| Compound | System | Theory | Remark | EB(Co 2p3/2) (EF = 0, calibrated to one experimental line) [eV] |
|---|---|---|---|---|
| pristine Co(0001) | surface Co atom (bonded to H and 9 Co; level with the adsorbate-free surface's top heavy atom; one of 4 alike) beside reacted SiH2Cl2 (split into Cl2Si (on Co) and 2 × H (on Co)), coverage 1.19 per nm² | r2SCAN ΔSCF on r2SCAN+rVV10 geometries | its lab check passed, but had no case like this; its calibration, in a metal, may not carry over; other products may be lower; about the mean of a spin-split line | 778.39 |
| clean CoSi2(111) with the surface stacking sequence Si/Co/Si | surface Co atom (bonded to 7 Si, and to N of the adsorbate; 1.3 Å below the adsorbate-free surface's top heavy atom) beside intact adsorbed NO, coverage 0.91 per nm² | PBEsol ΔSCF on r2SCAN+rVV10 geometries | its lab check passed, but had no case like this; its calibration, in a metal, may not carry over | 778.64 |